Formula & Space group & System & Method & Remark & Result \\
\hline
Cu & Fm-3m & adsorbed atomic Se on the (111) surface, unreconstructed, with the B step (close-packed, with a triangular microfacet), on the vicinal (332) surface with terraces 11.7 Å wide, one Se per 7.6 Å of step & r2SCAN+rVV10 on rescaled PBEsol geometries & not checked against measurements & energy gain on moving from the preferred terrace site to the preferred step site (positive if more stable at the step) 0.36 eV; change in step energy per unit length on moving Se from the terrace to the step -47 meV/Å; log₁₀(θ_step/θ_terrace) for the most favorable step and terrace sites in the dilute Boltzmann limit at 25 °C 6.1; log₁₀(θ_step/θ_terrace) for the most favorable step and terrace sites in the dilute Boltzmann limit at 200 °C 3.8; log₁₀(θ_step/θ_terrace) for the most favorable step and terrace sites in the dilute Boltzmann limit at 400 °C 2.7 \\
cubic Ni & Fm-3m, cubic & S adatom on the (111) surface, unreconstructed, with the A step (close-packed, with a square microfacet), on the vicinal (557) surface with terraces 12.0 Å wide, one S per 7.3 Å of step & RPBE on rescaled PBEsol geometries & not checked against measurements & energy gain on moving from the preferred terrace site to the preferred step site (positive if more stable at the step) 0.36 eV; change in step energy per unit length on moving S from the terrace to the step -48 meV/Å; log₁₀(θ_step/θ_terrace) for the most favorable step and terrace sites in the dilute Boltzmann limit at 25 °C 6.1; log₁₀(θ_step/θ_terrace) for the most favorable step and terrace sites in the dilute Boltzmann limit at 200 °C 3.8; log₁₀(θ_step/θ_terrace) for the most favorable step and terrace sites in the dilute Boltzmann limit at 400 °C 2.7 \\
Ru & P63/mmc & adsorbed atomic F on the (0001) surface, unreconstructed, with the B step (close-packed, with a triangular microfacet), on the vicinal (01-19) surface with terraces 10.5 Å wide on average, between A and B steps in turn, one F per 8.1 Å of step & DFT-PBEsol & not checked against measurements & energy gain on moving from the preferred terrace site to the preferred step site (positive if more stable at the step) 0.43 eV; change in step energy per unit length on moving F from the terrace to the step -54 meV/Å; log₁₀(θ_step/θ_terrace) for the most favorable step and terrace sites in the dilute Boltzmann limit at 25 °C 7.3; log₁₀(θ_step/θ_terrace) for the most favorable step and terrace sites in the dilute Boltzmann limit at 200 °C 4.6; log₁₀(θ_step/θ_terrace) for the most favorable step and terrace sites in the dilute Boltzmann limit at 400 °C 3.2 \\